When Cu2ZnMn5Te8 in P-4m2 is calculated with r2SCAN, the largest atomic moment is 4.35 μB, the magnetisation is 0.57 T, the size of the spin polarisation at Fermi level is 100 % and the lead of parallel spins over the best other order is 18 meV per magnetic atom.

When orthorhombic Cs5AgNi2Al2O10 in #42 is calculated with r²SCAN+U (remark: the magnetic order is undecided), the largest atomic moment is 0.86 μB, the magnetisation is 0.05 T and the lead of parallel spins over the best other order is -0.1 meV per magnetic atom.

When tetragonal Nb2MoO3 in #123 is calculated with r²SCAN+U, the largest atomic moment is 1.06 μB, the magnetisation is 0.00 T, the size of the spin polarisation at Fermi level is 0.00 % and the lead of parallel spins over the best other order is -62 meV per magnetic atom.

We ran r²SCAN+U on Li2NiSnO4 in P2/m and found that its largest atomic moment is 1.69 μB, its magnetisation is 0.00 T and its lead of parallel spins over the best other order is -3 meV per magnetic atom.

When orthorhombic ReMnB2 in #38 is calculated with r2SCAN, the largest atomic moment is 2.72 μB, the magnetisation is 0.00 T, the size of the spin polarisation at Fermi level is 0.00 % and the lead of parallel spins over the best other order is -15 meV per magnetic atom.

When tetragonal Sr2CoO2I2 in #139 is calculated with r²SCAN+U+rVV10, the largest atomic moment is 2.49 μB, the magnetisation is 0.00 T and the lead of parallel spins over the best other order is -89 meV per magnetic atom.

When trigonal NiSiTeO6 in #149 is calculated with r²SCAN+U, the largest atomic moment is 1.76 μB, the magnetisation is 0.00 T and the lead of parallel spins over the best other order is -5 meV per magnetic atom.

When Sr3W2O7 in I4/mmm is calculated with r2SCAN, the largest atomic moment is 0.60 μB, the magnetisation is 0.00 T, the size of the spin polarisation at Fermi level is 0.00 % and the lead of parallel spins over the best other order is -51 meV per magnetic atom.

When monoclinic Ba4SrCo2N4 in #14 is calculated with r2SCAN, the largest atomic moment is 1.58 μB, the magnetisation is 0.18 T and the lead of parallel spins over the best other order is 4 meV per magnetic atom.

When orthorhombic CoNiB in #69 is calculated with r2SCAN, the largest atomic moment is 1.48 μB, the magnetisation is 0.00 T, the size of the spin polarisation at Fermi level is 0.00 % and the lead of parallel spins over the best other order is -44 meV per magnetic atom.

When rhombohedral Li12Ca2La2Te3 in #166 is calculated with r2SCAN, the largest atomic moment is 0.28 μB, the magnetisation is 0.00 T, the size of the spin polarisation at Fermi level is 0.00 % and the lead of parallel spins over the best other order is -5 meV per magnetic atom.

We ran r²SCAN+U on tetragonal Ti2O2Te in #137 and found that its largest atomic moment is 0.69 μB, its magnetisation is 0.27 T and its lead of parallel spins over the best other order is 4 meV per magnetic atom.

We ran r²SCAN+U on Al6W3O16 in P-1 and found that its largest atomic moment is 0.56 μB, its magnetisation is 0.00 T and its lead of parallel spins over the best other order is -2 meV per magnetic atom.

We ran r²SCAN+U on rhombohedral MgVO2 in #166 and found that its largest atomic moment is 2.16 μB, its magnetisation is 0.00 T and its lead of parallel spins over the best other order is -302 meV per magnetic atom.

When hexagonal FeTaN2 in #194 is calculated with r2SCAN, the largest atomic moment is 3.58 μB, the magnetisation is 0.00 T, the size of the spin polarisation at Fermi level is 0.00 % and the lead of parallel spins over the best other order is -30 meV per magnetic atom.

When Ni7O8 in Fm-3m is calculated with r²SCAN+U, the largest atomic moment is 1.66 μB, the magnetisation is 0.00 T and the lead of parallel spins over the best other order is -107 meV per magnetic atom.